First-principles data

| Compound | Space group | Case | Theory | Result |
|---|---|---|---|---|
| Ag3Sb11 | Cm | - | DFT-PBEsol | bulk modulus K 31 GPa |
| YAgSeS | P3m1 | -1% biaxial strain in the (0001) plane | hybrid DFT (HSE06) | theoretical lowest direct band-gap energy E_dir 2.674 eV |